Simulation summary

Sc10TaGe5 [Amm2], middle pair / DFT-LDA / electronic DOS in a window of about ±0.4 eV centered on the Fermi energy 0.877 states/eV per atom